{"formula": "amorphous InGaZnO4 of low density (5.53 g/cm³)", "case": "O atom (bonded to 1 Ga and 3 Zn; to 2 Ga and 2 Zn without the defect; 2.93 Å from the defect) at an O vacancy holding one H (charge -1; as H on metal; the missing O was bonded to 1 In and 2 Zn; nearest metals Zn at 1.2 Å, In at 1.9 Å, Zn at 2.1 Å, Ga at 3.1 Å and Zn at 3.7 Å)", "xc": "r2SCAN meta-GGA", "remark": "such values missed their lab check; a learned potential made the glass; metals trap two of the electrons, and in HSE06 such forms are almost never as stable as charge +1; includes a lasting rearrangement of the glass", "electric quadrupole coupling constant C_Q of the O-17 nucleus [MHz]": 2.31, "quadrupole asymmetry parameter η": 0.66}
{"formula": "In-Zn-O in the amorphous phase (In:Zn at. ratio 1:2)", "case": "O atom (bonded to 2 In and 2 Zn; 3.73 Å from the defect) at an O vacancy holding one H (charge -1; as H on metal; the missing O was bonded to 4 In; nearest metals In at 1.9 Å, In at 2.2 Å, In at 2.3 Å, In at 2.7 Å and Zn at 2.9 Å)", "xc": "LAK on r2SCAN geometries", "remark": "such values missed their lab check; a learned potential made the glass; it may ionize in a larger cell; metals trap two of the electrons, and in HSE06 such forms are almost never as stable as charge +1", "electric quadrupole coupling constant C_Q of the O-17 nucleus [MHz]": 1.76}
{"formula": "amorphous In-Ga-Zn oxide (In:Ga:Zn = 1:3:2)", "case": "O atom (bonded to 2 In and 1 Zn; 3.63 Å from the defect) at an O vacancy (charge +2; the missing O was bonded to 1 In, 1 Ga and 1 Zn; nearest metals Zn at 2.4 Å, In at 2.9 Å, Ga at 3.2 Å, Ga at 3.3 Å and Ga at 3.4 Å)", "xc": "LAK on r2SCAN geometries", "remark": "such values missed their lab check; a learned potential made the glass", "electric quadrupole coupling constant C_Q of the O-17 nucleus [MHz]": 4.55}
{"formula": "amorphous In-Ga-Zn oxide (In:Ga:Zn = 1:1:2)", "case": "O atom (bonded to 2 In and 2 Zn at 1.93 to 2.17 Å), defect-free, quenched sample 6", "xc": "r2SCAN meta-GGA", "remark": "such values missed their lab check; a learned potential made the glass", "electric quadrupole coupling constant C_Q of the O-17 nucleus [MHz]": -1.08, "quadrupole asymmetry parameter η": 0.37}
{"formula": "amorphous In-Ga-Zn-O (In:Ga:Zn = 2:1:1)", "case": "O atom (bonded to 2 Ga and 2 Zn; 2.82 Å from the defect) at an O vacancy holding one H (charge +1; as H on metal; the missing O was bonded to 1 In and 2 Ga; nearest metals In at 1.9 Å, Ga at 2.4 Å, Ga at 2.7 Å, Zn at 3.2 Å and Zn at 3.3 Å)", "xc": "HSE06 on r2SCAN geometries", "remark": "such values missed their lab check; a learned potential made the glass; the sign means little, as η is near 1", "electric quadrupole coupling constant C_Q of the O-17 nucleus [MHz]": 3.19}
{"formula": "In-Ga-O in the amorphous phase (In:Ga at. ratio 1:1)", "case": "O atom (bonded to 1 In and 2 Ga; 3.42 Å from the defect) at interstitial H (charge -1; as a hydroxyl; nearest metals Ga at 2.5 Å, In at 2.7 Å, Ga at 2.8 Å, In at 3.1 Å and Ga at 3.3 Å)", "xc": "LAK on r2SCAN geometries", "remark": "such values missed their lab check; a learned potential made the glass; it may ionize in a larger cell; metals trap two of the electrons, and in HSE06 such forms are almost never as stable as charge +1; includes a lasting rearrangement of the glass", "electric quadrupole coupling constant C_Q of the O-17 nucleus [MHz]": 5.32}
{"formula": "amorphous In-Ga-Zn-O (In:Ga:Zn = 2:1:2)", "case": "O atom (bonded to 3 In; 3.70 Å from the defect) at interstitial H (charge -1; as a hydroxyl; nearest metals Zn at 2.6 Å, In at 2.7 Å, In at 2.7 Å, Zn at 2.9 Å and In at 2.9 Å)", "xc": "r2SCAN meta-GGA", "remark": "such values missed their lab check; a learned potential made the glass; it may ionize in a larger cell; metals trap two of the electrons, and in HSE06 such forms are almost never as stable as charge +1", "electric quadrupole coupling constant C_Q of the O-17 nucleus [MHz]": 4.82, "quadrupole asymmetry parameter η": 0.31}
{"formula": "amorphous In-Ga-Zn-O (In:Ga:Zn = 2:2:1)", "case": "O atom (bonded to 1 In and 2 Ga; 3.42 Å from the defect) at interstitial H (charge -1; as H on metal; nearest metals In at 1.9 Å, In at 2.0 Å, In at 2.2 Å, Zn at 2.9 Å and Ga at 3.2 Å)", "xc": "HSE06 on r2SCAN geometries", "remark": "such values missed their lab check; a learned potential made the glass; usually not the lowest form at this charge", "electric quadrupole coupling constant C_Q of the O-17 nucleus [MHz]": 5.94}